{"compound": "PdIn2I8(001)", "space_group": "C2/m, no. 12", "method": "r2SCAN+rVV10", "surface energy σ [J/m2]": 0.17}
{"compound": "SrSc2O4(311)", "space_group": "Fd-3m, no. 227", "method": "DFT (PBEsol)", "surface energy σ [J/m2]": 1.02}
{"compound": "Ga2GeSiSe2(0001)", "space_group": "R-3m, no. 166", "method": "r2SCAN+rVV10", "surface energy σ [J/m2]": 0.13}
{"compound": "Ba3Sc2W2O12(100)", "space_group": "Pn-3m, no. 224", "method": "r2SCAN meta-GGA", "surface energy σ [J/m2]": 2.65}